First-principles data

We ran rVV10 on AsBrSn2 (Amm2, #38) (at 1 GPa) and found that its average volume per atom is 28 Å3/atom.